We ran r2SCAN meta-GGA on Pd$_{3}$PtTe$_{6}$ (space group Cm) (remark: doubtful: it includes the strain energy of another functional's geometry) and found that its excess enthalpy over a mechanical mixture of R$\bar{3}$m Pt$_{2}$Te$_{3}$ and R$\bar{3}$m Pd$_{2}$Te$_{3}$ is 14.42 meV per atom.